When Au<sub>4</sub>InSn<sub>2</sub> (010) (space group Pbam) (thickness t = 10.4 Å) is calculated with MACE-MPA-0 (machine-learned potential), the E<sub>surf</sub> is 0.5 J/m2.
We ran r2SCAN on AgPt<sub>4</sub>Zn<sub>5</sub> (101) (space group P4/mmm) (thickness t = 8.4 Å) and found that its E<sub>surf</sub> is 1.6 J/m2.
When AlCo<sub>3</sub>Zr<sub>2</sub> (10-10) (space group P6<sub>3</sub>/mmc) (thickness t = 4.4 Å) is calculated with HSE03 (remark: doubtful: it includes the strain energy of another functional's geometry), the E<sub>surf</sub> is 1.5 J/m2.
When the (010) surface of TaNiGe (space group Pnma) (7.5 Å film) is calculated with r2SCAN, the E<sub>surf</sub> is 2.4 J/m2.
We ran vdW-DF3-opt2 on Al<sub>3</sub>Ca<sub>2</sub>Pd (10-10) (space group P6<sub>3</sub>/mmc) (thickness t = 4.8 Å) (remark: doubtful: it includes the strain energy of another functional's geometry) and found that its E<sub>surf</sub> is 1.0 J/m2.
When the (110) surface of Zr3Ag5 (space group P4/mmm) (4.7 Å film) is calculated with PET-MAD-S 1.6 (machine-learned potential), the E<sub>surf</sub> is 1.2 J/m2.
We ran PBEsol+SOC on CoFe<sub>6</sub> (001) (space group I4/mmm) (thickness t = 9.8 Å) and found that its E<sub>surf</sub> is 2.9 J/m2.
We ran GAM on the (100) surface of SrPdAuSi2 (space group I-4m2) (4.3 Å film) (remark: doubtful: it includes the strain energy of another functional's geometry) and found that its E<sub>surf</sub> is 0.8 J/m2.